Calculated properties

At the BEEF-vdW level, a neutral Sc monovacancy in Sc3CuZn3Si2 (#157) (27-atom simulation cell) shows an average DOS within approximately ±0.4 eV of the Fermi level of 0.388 states/eV per atom.